orthorhombic MgHgCl₃ [No. 71] by r²SCAN+rVV10 -> formation energy -1.47 eV/atom
orthorhombic neodymium manganite by DFT (r2SCAN) -> formation energy -2.96 eV/atom
cubic CaCoSn₃ [No. 221] by DFT (r2SCAN) -> formation energy -0.01 eV/atom
orthorhombic CaIrSn₂ [No. 63] by DFT (r2SCAN) -> formation energy -0.63 eV/atom